Within DFT (PBEsol), trigonal Al1 Ga1 N2 (P3m1) ((0001)-plane biaxial strain: +2.4%, cell clamped out of plane) is found to have a low-frequency dielectric constant of 10.2.
Within PBE+D3(BJ), ZrCl4 (P2/c) (+1.2% biaxial strain in the (010) plane) is found to have a low-frequency dielectric constant of 6.1.
trigonal Al3 O6 Sc1 (P-3m1) ((0001) biaxial strain, ε = -3%) was studied in DFT (PBEsol), where its low-frequency dielectric constant equals 14.9.
KSrCO3F (P-6m2) (+1.5% uniaxial strain along [0001]) was studied in DFT (PBE), where its low-frequency dielectric constant equals 11.5.
tetragonal In1 N2 Sc1 (P4/mmm) was studied in DFT (PBEsol) (remark: doubtful), where its low-frequency dielectric constant equals 61.0.
Within PBE+D3(BJ), tetragonal bismuth pentafluoride (BiF5) (I4/m) is found to have a low-frequency dielectric constant of 7.1.
trigonal Se1 Te3 Zn4 (P3m1) was studied in DFT (PBEsol) (remark: doubtful), where its low-frequency dielectric constant equals 11.2.
Within DFT (PBE), BaCaF4 (P4/mmm) is found to have a low-frequency dielectric constant of 10.6.
Within DFT (PBE), cubic Cd1 Cl8 Li6 (Fm-3m) is found to have a low-frequency dielectric constant of 17.8.
HfSnO4 (Cmmm) (+2% uniaxial strain along [100]) was studied in DFT (PBE), where its low-frequency dielectric constant equals 18.7.
cubic cesium calcium hydride (CsCaH3) (Pm-3m) ((111) biaxial strain, ε = +2%) was studied in DFT-LDA, where its low-frequency dielectric constant equals 9.8.
trigonal Al2 As1 P1 (P3m1) ((11-20)-plane biaxial strain: -4.5%, cell clamped out of plane) was studied in DFT (PBEsol), where its low-frequency dielectric constant equals 10.8.
Within DFT (PBE), Mg3ZnO4 (Cm) is found to have a low-frequency dielectric constant of 6.9.
rhombohedral Mg1 O2 Zn1 (R3m) was studied in DFT (PBEsol), where its low-frequency dielectric constant equals 7.6.
tetragonal barium orthoplumbate (Ba2PbO4) (I4/mmm) (same cell size and shape as Ba2SnO4) was studied in DFT (PBE), where its low-frequency dielectric constant equals 21.7.
anatase-type SnO2 (I41/amd) (-2% uniaxial strain along [110]) was studied in DFT (PBEsol), where its low-frequency dielectric constant equals 9.5. Experiment gives unstrained SnO2 (cassiterite, P42/mnm) a static permittivity of 14 (natural mineral grains).
orthorhombic Al1 N2 Sc1 (Pna21) ((100)-plane biaxial strain: -2.25%, cell clamped out of plane) was studied in DFT (PBEsol), where its low-frequency dielectric constant equals 13.4.
Within PBE+D3(BJ), monoclinic Ag1 Cl4 In1 (C2/m) ((100) biaxial strain, ε = -1.5%) is found to have a low-frequency dielectric constant of 7.0.
orthorhombic aluminium tantalate (AlTaO4) (Cmmm) was studied in DFT (PBE), where its low-frequency dielectric constant equals 50.7.
Within r2SCAN meta-GGA, rutile-type magnesium hydride is found to have a low-frequency dielectric constant of 9.3.
Within PBE+D3(BJ), hexagonal Mo1 S4 W1 (P-6m2) is found to have a low-frequency dielectric constant of 12.3.
trigonal Li5 Na1 P2 (P3m1) ((0001) biaxial strain, ε = -1%) was studied in DFT (PBEsol), where its low-frequency dielectric constant equals 11.8.
zinc-blende GaN (F-43m) was studied in DFT (PBEsol), where its low-frequency dielectric constant equals 10.5. As measured, GaN (F-43m) has a static permittivity of 9.4 (zincblende, 300 K).
Within DFT (PBEsol), Ga2InN3 (P-3m1) is found to have a low-frequency dielectric constant of 90.3.
Within DFT (PBEsol), rhombohedral Cd2 S1 Se1 (R3m) (remark: doubtful) is found to have a low-frequency dielectric constant of 11.0.
Within DFT (PBEsol), trigonal C2 Na2 Pd1 (P-3m1) (remark: doubtful) is found to have a low-frequency dielectric constant of 12.5.
Within DFT (PBEsol), B3 magnesia is found to have a low-frequency dielectric constant of 5.9. As measured, MgO (Fm-3m) has a static permittivity of 9.65.
Within DFT (PBEsol), trigonal Cd2 S3 Zn1 (P3m1) (remark: doubtful) is found to have a low-frequency dielectric constant of 9.8.
Within DFT (PBE), tetragonal Cd1 S2 Zn1 (P-4m2) ((110) biaxial strain, ε = +1%) (remark: doubtful) is found to have a low-frequency dielectric constant of 10.1.
orthorhombic titanium orthosilicate (TiSiO4) (Cmmm) was studied in DFT (PBEsol) (remark: doubtful), where its low-frequency dielectric constant equals 103.3. In the lab, Ti0.5Si0.5O2 (alloy) shows a static permittivity of 23 (sol-gel film calcined at 600 C, 0.5 kHz to 13 MHz, approximate).
Within DFT (PBEsol), titania-II (Pbcn) is found to have a low-frequency dielectric constant of 65.8. In experiments on TiO2 (rutile, P42/mnm), the static permittivity is 173 (single crystal, along the principal crystal axis).
Within DFT (PBE), rock-salt BaTe (Fm-3m) (+1.2% uniaxial strain along [001]) is found to have a low-frequency dielectric constant of 13.5.